Computed values

- berlinite (aluminum phosphate) (P3<sub>1</sub>21): DFT-r2SCAN calculated bandgap energy 6.55 eV; vs lab value: AlPO4 (phase not stated): optical gap = 8.1 eV